crystal & symmetry & method & formation energy [eV per atom] \\
\hline
RbPdTl & P21/m & DFT (r2SCAN) & -0.21 \\
Y$_{5}$GeS$_{4}$ & I4/m & DFT (r2SCAN) & -2.08 \\
Tl$_{3}$NbSe$_{2}$S$_{2}$ & Fmm2 & r²SCAN+rVV10 & -0.73 \\
Sc5HfIn4 & P4/mmm & DFT (r2SCAN) & -0.44 \\
La$_{2}$Mg$_{3}$Pd$_{2}$Al & Cm & DFT (r2SCAN) & -0.60 \\
Mg$_{7}$Ag & I4/mmm & DFT (r2SCAN) & -0.02 \\
K3PbS3 & C2/m & r²SCAN+rVV10 & -1.04 \\
V$_{5}$GaC$_{2}$ & Immm & DFT (r2SCAN) & -0.48 \\
PdSbAs$_{2}$ & C2/m & DFT (r2SCAN) & -0.17 \\
Ca$_{2}$Ni$_{4}$Ge$_{3}$ & Cmce & DFT (r2SCAN) & -0.41 \\
Cs$_{3}$LaHo$_{2}$Se$_{6}$ & C2/m & r²SCAN+rVV10 & -2.05 \\
HfRhPdSn & F-43m & DFT (r2SCAN) & -0.74 \\
ScAlGe & Cmcm & DFT (r2SCAN) & -0.64 \\
Ba9Mg4H & I4/m & DFT (r2SCAN) & -0.09 \\
LiNd$_{4}$AgO$_{8}$ & Cmmm & DFT (r2SCAN) & -2.87 \\
BaMgAg$_{2}$Au & Imm2 & DFT (r2SCAN) & -0.37 \\
NiPd$_{9}$Sn$_{2}$ & P4/mmm & DFT (r2SCAN) & -0.30 \\
V2ICl5 & P1 & r²SCAN+U+rVV10 & -1.30 \\
SrZnP$_{2}$ & Pnma & DFT (r2SCAN) & -0.80 \\
Bi$_{3}$OSe$_{3}$ & P6$_{3}$/m & r²SCAN+rVV10 & -0.54 \\
Y$_{2}$ScPd & P4/mmm & DFT (r2SCAN) & -0.39 \\
Cs$_{5}$Au$_{2}$ & C2/c & DFT (r2SCAN) & -0.19 \\
Gd$_{2}$VZnAs$_{2}$O$_{2}$ & P-4m2 & DFT (r2SCAN) & -1.99 \\
La$_{2}$RuAg & P2/m & DFT (r2SCAN) & -0.25 \\
KAg$_{2}$NpBr$_{8}$ & P-1 & r²SCAN+U & -1.16 \\
Sc$_{5}$CAs$_{2}$ & Pbam & DFT (r2SCAN) & -1.03 \\
Pd$_{8}$AgGa$_{2}$ & C2/m & DFT (r2SCAN) & -0.37 \\
In2CrF6 & C2/m & r²SCAN+U+rVV10 & -2.56 \\
NiRhCu$_{2}$ & C2/m & DFT (r2SCAN) & 0.05 \\
BaSrCuAl & R3m & r²SCAN+rVV10 & -0.11 \\
Ca2Ag3Al4Sn & P-4m2 & DFT (r2SCAN) & -0.27 \\
SrIrIn$_{2}$Ga$_{2}$ & Pmma & DFT (r2SCAN) & -0.55 \\